Al₃V₃N₈ (#146), C_N (next to 3 Al), 12.5% C doping | PBEsol+U | net μ_spin per cell 1 Bohr magnetons | maximum local spin moment 0.294 Bohr magnetons
(101̄0) dinickel germanide surface (#194), t_film = 6.9 Å | DFT (PBEsol) | DOS within ~0.2 eV of EF 0.708 states/eV per atom